First-principles data

formula  symmetry  system  theory  remark  electronic density of states near the Fermi level (within about 0.4 eV) [states/eV per atom]
pyrite-type iridium oxide  -  -  SCAN  -  0.612
Mg2Cu  #180  -  DFT-LDA  -  0.321
V2WMoS8  Pmm2  +0.75% biaxial strain in the (010) plane  r²SCAN+rVV10  doubtful  0.430
PbSi7C5Ge3  Pm  -  DFT-LDA  -  0.200